| crystal | space group | case | functional | result |
|---|---|---|---|---|
| AlB2N3 | Imm2 | at 5 GPa | HSE06 | theoretical lowest direct band-gap energy E_dir 4.822 eV |
| In5AlAs2Sb4 | P3m1 | - | PBEsol | C44 19.69 GPa; νH 0.300; empirical-model Hv 3.298 GPa; polycrystalline longitudinal sound velocity 3.746 km/s; transverse sound velocity vt of the polycrystalline aggregate 2.003 km/s; θD from elastic constants 211.0 K |